DFT results

compound	space group	case	method	remark	result
MoSi2	I4/mmm, tetragonal	(001) cleavage through a layer of interstitial C, C11b structure, 2.44 C per nm² or 1 per 4 primitive cells of the plane, charge-neutral cell, cleaved between atomic planes 1.33 Å apart, Si-terminated on both sides	r2SCAN	-	tensile stress across the cleavage plane when rigidly opened by 2.2 Å 3.32 GPa
InP	P63mc, hexagonal	cleavage fracture on (10-10) planes, wurtzite-type, cleavage plane between layers spaced 2.41 Å apart, exposing indium and phosphorus on each face	r2SCAN	-	tensile stress across the cleavage plane when rigidly opened by 0.15 Å 7.62 GPa; tensile stress across the cleavage plane when rigidly opened by 0.3 Å 11.7 GPa; tensile stress across the cleavage plane when rigidly opened by 0.45 Å 13.4 GPa; tensile stress across the cleavage plane when rigidly opened by 0.6 Å 13.8 GPa; tensile stress across the cleavage plane when rigidly opened by 0.8 Å 12.9 GPa; tensile stress across the cleavage plane when rigidly opened by 1.05 Å 10.7 GPa
Al2O3	R-3c	cleavage on the (10-14) plane, corundum-type structure, a cut that shares one atomic plane's atoms between the two sides, with O outermost on both sides	r2SCAN	this cut was chosen for its relaxed work, and a flat one may break fewer bonds	tensile stress across the cleavage plane when rigidly opened by 1.05 Å 33.2 GPa; tensile stress across the cleavage plane when rigidly opened by 1.4 Å 23.5 GPa; tensile stress across the cleavage plane when rigidly opened by 1.9 Å 13.6 GPa; tensile stress across the cleavage plane when rigidly opened by 2.6 Å 5.70 GPa; tensile stress across the cleavage plane when rigidly opened by 3.6 Å 1.45 GPa
MoP	P-6m2, hexagonal	cleavage fracture on (11-20) planes, structure type WC, layer spacing d = 1.62 Å at the cleavage plane, two Mo–P-terminated surfaces	r2SCAN	r2SCAN probably overstates the clean faces' magnetism	tensile stress across the cleavage plane when rigidly opened by 0.15 Å 20.5 GPa; tensile stress across the cleavage plane when rigidly opened by 0.3 Å 32.8 GPa; tensile stress across the cleavage plane when rigidly opened by 0.45 Å 38.8 GPa; tensile stress across the cleavage plane when rigidly opened by 0.6 Å 40.7 GPa; tensile stress across the cleavage plane when rigidly opened by 0.8 Å 39.3 GPa; tensile stress across the cleavage plane when rigidly opened by 1.05 Å 33.1 GPa
HfC	Fm-3m, cubic	cleavage fracture on (110) planes, hafnium and carbon in the top layer of each fracture surface, split between planes spaced 1.64 Å apart	r2SCAN	-	tensile stress across the cleavage plane when rigidly opened by 1.4 Å 31.8 GPa; tensile stress across the cleavage plane when rigidly opened by 1.9 Å 19.1 GPa; tensile stress across the cleavage plane when rigidly opened by 2.6 Å 8.41 GPa; tensile stress across the cleavage plane when rigidly opened by 3.6 Å 2.48 GPa
Rh	Fm-3m	cleavage through a sheet of Re on Rh sites in the (111) plane, 4.0 Re per nm² or 1 per 4 primitive cells of the plane, neutral cell, cut between atomic planes 2.19 Å apart	r2SCAN	r2SCAN probably overstates the clean faces' magnetism	tensile stress across the cleavage plane when rigidly opened by 0.25 Å 31.9 GPa; tensile stress across the cleavage plane when rigidly opened by 0.45 Å 37.7 GPa; tensile stress across the cleavage plane when rigidly opened by 0.65 Å 35.7 GPa; tensile stress across the cleavage plane when rigidly opened by 0.9 Å 29.6 GPa; tensile stress across the cleavage plane when rigidly opened by 1.4 Å 16.5 GPa; tensile stress across the cleavage plane when rigidly opened by 2.2 Å 5.26 GPa
AlTi2C	P63/mmc, hexagonal	cleavage fracture on (0001) planes, MAX phase, Ti/Al cleavage between layers spaced 2.28 Å apart	r2SCAN	r2SCAN probably overstates the clean faces' magnetism	tensile stress across the cleavage plane when rigidly opened by 1.05 Å 25.5 GPa; tensile stress across the cleavage plane when rigidly opened by 1.4 Å 14.8 GPa; tensile stress across the cleavage plane when rigidly opened by 1.9 Å 6.83 GPa; tensile stress across the cleavage plane when rigidly opened by 2.6 Å 2.46 GPa; tensile stress across the cleavage plane when rigidly opened by 3.6 Å 0.59 GPa
AlRu	Pm-3m, cubic	cleavage fracture on a (110) plane decorated with Al_Ru substitutional defects, Al coverage 1.99 nm⁻², or 1 per 4 primitive cells of the plane, charge-neutral cell, cleaved across a 2.11 Å interplanar gap, both faces terminated by Ru and Al	r2SCAN	r2SCAN probably overstates the clean faces' magnetism	tensile stress across the cleavage plane when rigidly opened by 2.2 Å 5.52 GPa
Ru	P63/mmc, hexagonal	cleavage fracture on a (0001) plane decorated with Ta_Ru substitutional defects, Ta areal density 7.9 nm⁻², i.e. 1 per 2 in-plane primitive cells, uncharged cell, interlayer spacing 2.13 Å at the cut	r2SCAN	-	tensile stress across the cleavage plane when rigidly opened by 2.2 Å 7.91 GPa
Al2MgO4	Fd-3m, cubic	cleavage fracture on (100) planes, spinel-type, cut at an interplanar gap of 0.90 Å giving O and Mg terminations on the two faces	r2SCAN	-	tensile stress across the cleavage plane when rigidly opened by 0.15 Å 21.6 GPa; tensile stress across the cleavage plane when rigidly opened by 0.3 Å 30.6 GPa; tensile stress across the cleavage plane when rigidly opened by 0.45 Å 33.1 GPa; tensile stress across the cleavage plane when rigidly opened by 0.6 Å 32.4 GPa; tensile stress across the cleavage plane when rigidly opened by 0.8 Å 29.2 GPa; tensile stress across the cleavage plane when rigidly opened by 1.05 Å 24.7 GPa
CdSe	F-43m, cubic	cleavage fracture on (100) planes, cleavage between adjacent Se and Cd planes spaced 1.53 Å apart	r2SCAN	-	tensile stress across the cleavage plane when rigidly opened by 0.15 Å 4.82 GPa; tensile stress across the cleavage plane when rigidly opened by 0.3 Å 8.81 GPa; tensile stress across the cleavage plane when rigidly opened by 0.45 Å 11.9 GPa; tensile stress across the cleavage plane when rigidly opened by 0.6 Å 14.1 GPa; tensile stress across the cleavage plane when rigidly opened by 0.8 Å 15.7 GPa; tensile stress across the cleavage plane when rigidly opened by 0.97 Å 16.1 GPa
Si	Fd-3m, cubic	cleavage fracture on a (100) plane decorated with Sb_Si substitutional defects, Sb areal density 1.69 nm⁻², i.e. 1 per 4 in-plane primitive cells, uncharged cell, interlayer spacing 1.36 Å at the cut	r2SCAN	-	tensile stress across the cleavage plane when rigidly opened by 0.25 Å 19.4 GPa; tensile stress across the cleavage plane when rigidly opened by 0.45 Å 28.9 GPa; tensile stress across the cleavage plane when rigidly opened by 0.57 Å 31.5 GPa; tensile stress across the cleavage plane when rigidly opened by 0.65 Å 30.0 GPa; tensile stress across the cleavage plane when rigidly opened by 0.9 Å 24.7 GPa; tensile stress across the cleavage plane when rigidly opened by 1.4 Å 13.9 GPa
SrO	Fm-3m, cubic	cleavage fracture on (210) planes, strontium and oxygen in the top layer of each fracture surface, split between planes spaced 1.15 Å apart	r2SCAN	-	tensile stress across the cleavage plane when rigidly opened by 1.4 Å 9.10 GPa; tensile stress across the cleavage plane when rigidly opened by 1.9 Å 5.69 GPa; tensile stress across the cleavage plane when rigidly opened by 2.6 Å 2.66 GPa; tensile stress across the cleavage plane when rigidly opened by 3.6 Å 0.78 GPa
ZrO2	P42/nmc	cleavage on the (001) plane, tetragonal structure, cut between atomic planes 0.56 Å apart, with O outermost on both sides	r2SCAN	-	tensile stress across the cleavage plane when rigidly opened by 0.15 Å 15.2 GPa; tensile stress across the cleavage plane when rigidly opened by 0.3 Å 22.6 GPa; tensile stress across the cleavage plane when rigidly opened by 0.45 Å 24.6 GPa; tensile stress across the cleavage plane when rigidly opened by 0.6 Å 23.7 GPa; tensile stress across the cleavage plane when rigidly opened by 0.8 Å 20.3 GPa; tensile stress across the cleavage plane when rigidly opened by 1.05 Å 15.3 GPa
Cu	Fm-3m, cubic	(100) cleavage through a layer of interstitial He, He areal density 3.92 nm⁻², i.e. 1 per 4 in-plane primitive cells, uncharged cell, interlayer spacing 1.79 Å at the cut	r2SCAN	-	tensile stress across the cleavage plane when rigidly opened by 0.25 Å 9.88 GPa; tensile stress across the cleavage plane when rigidly opened by 0.45 Å 12.5 GPa; tensile stress across the cleavage plane when rigidly opened by 0.56 Å 12.8 GPa; tensile stress across the cleavage plane when rigidly opened by 0.65 Å 12.6 GPa; tensile stress across the cleavage plane when rigidly opened by 0.9 Å 11.3 GPa; tensile stress across the cleavage plane when rigidly opened by 1.4 Å 7.40 GPa
PtCu3	Pm-3m, cubic	cleavage fracture on (100) planes, L1₂ structure, cleaved between planes 1.84 Å apart, mixed Cu–Pt termination on one face and pure Cu on the other	r2SCAN	-	tensile stress across the cleavage plane when rigidly opened by 0.15 Å 13.6 GPa; tensile stress across the cleavage plane when rigidly opened by 0.3 Å 21.6 GPa; tensile stress across the cleavage plane when rigidly opened by 0.45 Å 25.1 GPa; tensile stress across the cleavage plane when rigidly opened by 0.6 Å 26.0 GPa; tensile stress across the cleavage plane when rigidly opened by 0.8 Å 24.3 GPa; tensile stress across the cleavage plane when rigidly opened by 1.05 Å 20.2 GPa
ZrN	Fm-3m	cleavage on the (210) plane, cut between atomic planes 1.03 Å apart, with Zr and N outermost on both sides	r2SCAN	r2SCAN probably overstates the clean faces' magnetism	tensile stress across the cleavage plane when rigidly opened by 0.15 Å 20.7 GPa; tensile stress across the cleavage plane when rigidly opened by 0.3 Å 31.5 GPa; tensile stress across the cleavage plane when rigidly opened by 0.45 Å 35.8 GPa; tensile stress across the cleavage plane when rigidly opened by 0.53 Å 36.3 GPa; tensile stress across the cleavage plane when rigidly opened by 0.6 Å 36.0 GPa; tensile stress across the cleavage plane when rigidly opened by 0.8 Å 32.7 GPa